Calculated properties

According to DFT-r2SCAN, BaPt2S3 (P41212, #92) has a me* of 0.98 m_0.
According to DFT-r2SCAN, Ag2Au8In (C2/m, #12) has an E_form of -0.06 eV/atom.
At the DFT-r2SCAN level, Ba2Ir3O8 (C2/m, #12) shows a ρ_calc of 8.27 g cm⁻³, an energy relative to competing phases of 42 meV per atom and a cohesive energy of the solid of 5.29 eV/atom.
At the r²SCAN, without spin-orbit coupling, at 300 K level, chalcopyrite As2BeSi (I-42d, #122) shows a conduction-band density of states effective mass of 1.04 m_0 and a hole density-of-states effective mass of 0.97 m_0.